We ran r2SCAN on HSE06 geometries on Ag on Zn's site next to N on O's site in wurtzite ZnO (P63mc) (charge -1, spin 1/2, about C3v symmetry, nucleus: N with 3 Zn at 1.92 Å and 1 Ag at 2.14 Å, part of the defect and with the most spin) and found that its C_Q(¹⁴N) is 4.06 MHz and its N↑ − N↓ in the atom's Voronoi cell is 0.536 electrons.